First-principles data

crystal, space group, system, functional, remark, result, experimental value
ZnO, F-43m, -, DFT (r2SCAN), -, reflectance at 589 nm 12.93 %; refractive index at 589 nm 2.053; extinction coefficient at 589 nm 0.333; refractive index at 193 nm 2.005; extinction coefficient at 193 nm 0.386, "ZnO (wurtzite, P63mc): refractive index = 2.029 (300 K, one of two principal indices)"
NiPt3Si8, Pm-3m, +2.4% biaxial strain in the (110) plane, DFT-PBEsol, -, reflectance at 589 nm 44.85 %; refractive index at 193 nm 1.980; extinction coefficient at 193 nm 2.360, -
ZrFeGa5, P4/mmm, -, revTPSS, -, reflectance at 589 nm 48.81 %; refractive index at 589 nm 4.082; extinction coefficient at 589 nm 2.464; refractive index at 193 nm 1.260; extinction coefficient at 193 nm 2.909, -
NbMo2CrN4, P3m1, on the lattice of HfMo2CrN4, DFT (r2SCAN), -, reflectance at 589 nm 59.08 %; refractive index at 589 nm 2.628; extinction coefficient at 589 nm 3.539; refractive index at 193 nm 2.333; extinction coefficient at 193 nm 1.669, -
B11 TiAu, P4/nmm, +3% biaxial strain in the (110) plane, WC, -, reflectance at 589 nm 57.30 %; refractive index at 589 nm 3.087; extinction coefficient at 589 nm 3.495; refractive index at 193 nm 1.268; extinction coefficient at 193 nm 2.355, -
PdPtCu2O4, P2/m, -3% uniaxial strain along [001], BEEF-vdW, doubtful, reflectance at 589 nm 62.08 %; refractive index at 589 nm 1.188; extinction coefficient at 589 nm 2.783, -
In4Al2N3As3, P3m1, -, DFT (r2SCAN), -, reflectance at 589 nm 23.86 %; refractive index at 589 nm 2.880; extinction coefficient at 589 nm 0.274; refractive index at 193 nm 1.891; extinction coefficient at 193 nm 2.265, -
Zr2Ta3Cr, R-3m, +2.4% uniaxial strain along [1-100], DFT-PBEsol, -, reflectance at 589 nm 61.80 %; refractive index at 589 nm 3.989; extinction coefficient at 589 nm 4.109; refractive index at 193 nm 1.372; extinction coefficient at 193 nm 2.685, -
Mn2FePtPd2, P4mm, +1.5% uniaxial strain along [110], DFT (r2SCAN), not the ground state, reflectance at 589 nm 54.13 %; refractive index at 589 nm 2.256; extinction coefficient at 589 nm 3.012; refractive index at 193 nm 1.080; extinction coefficient at 193 nm 1.843, -
Pd6Cu2B, Fm-3m, +1% biaxial strain in the (001) plane, DFT-PBEsol, -, reflectance at 589 nm 64.73 %; refractive index at 589 nm 2.143; extinction coefficient at 589 nm 3.798; refractive index at 193 nm 1.532; extinction coefficient at 193 nm 1.571, -
Sr2RuAlO6, Fm-3m, -, DFT-PBEsol, not the ground state, reflectance at 589 nm 33.90 %; refractive index at 589 nm 2.917; extinction coefficient at 589 nm 1.520; refractive index at 193 nm 2.313; extinction coefficient at 193 nm 0.642, -
La2FeIn, P4/mmm, -, DFT (r2SCAN), doubtful: it relaxed to a cell whose proportions differ from the given one's by over 8%, reflectance at 589 nm 58.52 %; refractive index at 589 nm 3.268; extinction coefficient at 589 nm 3.646; refractive index at 193 nm 0.896; extinction coefficient at 193 nm 1.973, -
V2MoAl, P4_2/mmc, -, MS1, -, reflectance at 589 nm 58.94 %; refractive index at 589 nm 3.788; extinction coefficient at 589 nm 3.739; refractive index at 193 nm 1.150; extinction coefficient at 193 nm 2.122, -
TaMnNi5Rh, Pmmm, -, DFT-PBEsol, -, reflectance at 589 nm 64.39 %; refractive index at 589 nm 4.292; extinction coefficient at 589 nm 4.495; refractive index at 193 nm 1.060; extinction coefficient at 193 nm 2.180, -
Cr3Ni, Pm-3n, -0.5% biaxial strain in the (001) plane, DFT (r2SCAN), -, reflectance at 589 nm 71.03 %; refractive index at 589 nm 3.560; extinction coefficient at 589 nm 5.325; refractive index at 193 nm 0.816; extinction coefficient at 193 nm 2.475, -
Mn5Ni, P6_3/mmc, -, DFT (r2SCAN), doubtful, reflectance at 589 nm 63.63 %; refractive index at 589 nm 3.667; extinction coefficient at 589 nm 4.307; refractive index at 193 nm 1.047; extinction coefficient at 193 nm 2.555, -
RuP, Pnma, at 8 GPa, DFT-PBEsol, -, reflectance at 589 nm 46.27 %; refractive index at 589 nm 3.937; extinction coefficient at 589 nm 2.222; refractive index at 193 nm 2.584; extinction coefficient at 193 nm 2.713, -
MgTiN2, I4_1/amd, -, DFT-PBEsol, -, reflectance at 589 nm 45.77 %; refractive index at 589 nm 4.068; extinction coefficient at 589 nm 2.079; refractive index at 193 nm 1.942; extinction coefficient at 193 nm 1.673; lowest optical phonon at the zone centre (negative if imaginary) -120.9 cm⁻¹, -
TiCoGe, P-62m, -, DFT-PBEsol, -, reflectance at 589 nm 55.89 %; refractive index at 589 nm 3.547; refractive index at 193 nm 1.810; extinction coefficient at 193 nm 1.966, -
Ta2Zn, Fmmm, +1% uniaxial strain along [010], WC, -, reflectance at 589 nm 54.16 %; refractive index at 589 nm 3.046; extinction coefficient at 589 nm 3.195; refractive index at 193 nm 1.378; extinction coefficient at 193 nm 2.545, -
AgNiS2, P6_3/mmc, -, DFT-PBEsol, -, reflectance at 589 nm 50.17 %; refractive index at 589 nm 2.764; extinction coefficient at 589 nm 2.832; refractive index at 193 nm 1.510; extinction coefficient at 193 nm 0.968, -
AgPtCuAl5, P4mm, -, DFT-PBEsol, -, reflectance at 589 nm 75.58 %; refractive index at 589 nm 2.345; extinction coefficient at 589 nm 5.217; extinction coefficient at 193 nm 1.868, -
Y3PdLi2, P4/mmm, -, DFT (r2SCAN), -, reflectance at 589 nm 50.84 %; refractive index at 589 nm 1.792; extinction coefficient at 589 nm 2.605; refractive index at 193 nm 1.233; extinction coefficient at 193 nm 1.581, -
V4Mo3Ir, P4/mmm, -, DFT (r2SCAN), -, reflectance at 589 nm 63.35 %; refractive index at 193 nm 0.893, -